Calculated properties

Formula; Space group; Case; Method; Result
MnCo3; #123; -; r²SCAN; "D_calc 8.30 g/cc; energy above the lowest-energy combination of other phases 3 meV per atom; E_coh 4.46 eV atom⁻¹; DOS at EF 0.69 per eV per atom"
MgHfTaN3; #187; (0001) slab; r²SCAN; specific surface energy 1.91 J/m2
RuOsB4; #187; -; time-dependent r2SCAN; main peak position of the TDDFT energy-loss function 27.6 eV
Ba2V2O5; P4/mmm; -; r²SCAN; ΔEf -2.77 eV atom⁻¹